HgPb2Sn (Cm) by PBEsol (remark: doubtful: the cell and its end members may not have kept one structure) => ΔH_mix relative to Pb3Sn (C2/m) and Hg3Sn (C2/m) -0.143 meV/atom